DFT results

Task: estimate the r2SCAN+rVV10 result for SrSn3Se4 (Pm).
Answer: mean force-constant self-term for Sr 67 N/m, mean force-constant self-term for Sn 71 N/m and mean force-constant self-term for Se 77 N/m

Q: What does r2SCAN+rVV10 give for C6H12Li2O12S2 (P-1)?
A: The mean force-constant self-term for Li is 55 N/m, the mean force-constant self-term for H is 260 N/m, the mean force-constant self-term for C is 764 N/m, the mean force-constant self-term for O is 461 N/m and the mean force-constant self-term for S is 1172 N/m.